RbFeTeO6 (space group P312) by r²SCAN+SOC → mL(Fe) with spins along the c direction 0.004 Bohr magnetons, m_orb(Fe) for M ∥ [1 −1 0] 0.005 Bohr magnetons
hexagonal BaLaAu2Sb2 (space group P63/mmc) by r²SCAN+rVV10 → EFG Vzz (Au) 17.1 ×10²¹ V/m², EFG asymmetry parameter η at the Au site 0.00, Au NQCC (absolute value) 226 MHz, highest ν_NQR(Au) 113 MHz
tetragonal BaAu2Zn2 (space group I4/mmm) by DFT (r2SCAN) → Au NQCC (absolute value) 132 MHz, highest ν_NQR(Au) 66.0 MHz
orthorhombic Ba4Ti3O10 (space group Fmm2), barium-site lanthanum (La_Ba), 8c site (0, 0.07, 0), most favorable growth conditions for this defect by r²SCAN with HSE06 band edges (remark: further charges may be stable) → E_form (EF at midgap) -1.47 eV
film of HfGe2 on InGaAs2(001) by r²SCAN with HSE06 band edges (remark: this method failed a lab check: a barrier's change between two contacts on one III–V crystal; this method failed a lab check: a barrier's change between two nitrides or other such compounds on Si or Ge) → Schottky barrier to the conduction band 0.02 eV, Schottky barrier to the valence band 0.50 eV
orthorhombic RhCu6Au2 (space group Amm2) by r²SCAN+SOC → mL(Rh) with spins along the c direction 0.053 Bohr magnetons, μ_orb of Rh (spins ∥ b) 0.053 Bohr magnetons
triclinic AuTeBr7 (space group P-1), 197Au Mössbauer parameters by r²SCAN+rVV10 → Au quadrupole splitting 0.49 mm/s, EFG Vzz (Au) 4.31 ×10²¹ V/m², EFG asymmetry parameter η at the Au site 0.67
Mg2V2O7 (space group P-1), Li on Mg's site, site 2i at 0.01 0.29 0.08, in the growth that favours it most by r²SCAN with HSE06 band edges (remark: further charges may be stable) → E_f(q = +3, EF = E_VBM) -0.58 eV, E_f(q = +2, EF = E_VBM) -0.38 eV